| formula | space group | functional | static index of refraction (electronic only) | ε$_∞$ | n(589 nm) | long-wavelength Δn | Δn at 589 nm | Abbe's number |
|---|---|---|---|---|---|---|---|---|
| SrBi6V4O20 | P-1 | r²SCAN shifted to the HSE06 gap | 2.21 | 4.88 | 2.29 | 0.064 | 0.076 | 21 |
| C$_{15}$H$_{14}$Cl$_2$CuN$_6$O$_2$ | P$\bar{1}$, #2 | r²SCAN+rVV10 shifted to the HSE06 gap | 1.75 | 3.07 | 1.79 | 0.218 | 0.228 | 26 |